DFT results

clean TiN(100), phenylphosphonic acid adsorbed, 1.16 nm² cell, gas at 10 Pa
functional: transition-state theory on r2SCAN+rVV10
remark: not checked against measurements
log10 of the equilibrium fractional coverage by the intact molecule, ignoring reactions (250 °C): 0.0

bare Ru(0001), chlorotrimethylsilane adsorbed, 1.01 nm² cell, gas at 10 Pa
functional: transition-state theory on optB88-vdW//r2SCAN+rVV10
remark: not checked against measurements
log10 of the equilibrium fractional coverage by the intact molecule, ignoring reactions (250 °C): -5.1